Calculated properties

Compound & Space group & Theory & Result \\
\hline
L12 Ir$_{3}$Nb & - & DFT-r2SCAN & √⟨u²⟩ per Cartesian component for Nb at 298 K 0.051 Å; √⟨u²⟩ per Cartesian component for Ir at 298 K 0.048 Å \\
olivine-type Mn$_{2}$SiSe$_{4}$ & - & DFT-r2SCAN & √⟨u²⟩ per Cartesian component for Mn at 298 K 0.122 Å; √⟨u²⟩ per Cartesian component for Si at 298 K 0.094 Å; √⟨u²⟩ per Cartesian component for Se at 298 K 0.100 Å \\
orthorhombic TaAlSr$_{4}$O$_{8}$ & Cmmm, no. 65 & DFT-r2SCAN & √⟨u²⟩ per Cartesian component for Sr at 298 K 0.077 Å; √⟨u²⟩ per Cartesian component for Al at 298 K 0.062 Å; √⟨u²⟩ per Cartesian component for Ta at 298 K 0.053 Å; √⟨u²⟩ per Cartesian component for O at 298 K 0.082 Å \\
hexagonal BN & - & r²SCAN+rVV10 & √⟨u²⟩ per Cartesian component for B at 298 K 0.081 Å; √⟨u²⟩ per Cartesian component for N at 298 K 0.085 Å \\
monoclinic V$_{5}$Te$_{4}$ & C2/m, no. 12 & DFT-r2SCAN & √⟨u²⟩ per Cartesian component for V at 298 K 0.080 Å; √⟨u²⟩ per Cartesian component for Te at 298 K 0.081 Å \\
cubic LuN & Fm$\bar{3}$m, no. 225 & DFT-r2SCAN & √⟨u²⟩ per Cartesian component for Lu at 298 K 0.055 Å; √⟨u²⟩ per Cartesian component for N at 298 K 0.064 Å \\
CuMn2(PO4)3 & P-1 & r²SCAN+U & √⟨u²⟩ per Cartesian component for Cu at 298 K 0.094 Å; √⟨u²⟩ per Cartesian component for Mn at 298 K 0.073 Å; √⟨u²⟩ per Cartesian component for P at 298 K 0.071 Å; √⟨u²⟩ per Cartesian component for O at 298 K 0.105 Å \\
ZnMnSi2O6 & C2/c & r²SCAN+U & √⟨u²⟩ per Cartesian component for Zn at 298 K 0.086 Å; √⟨u²⟩ per Cartesian component for Mn at 298 K 0.084 Å; √⟨u²⟩ per Cartesian component for Si at 298 K 0.067 Å; √⟨u²⟩ per Cartesian component for O at 298 K 0.088 Å \\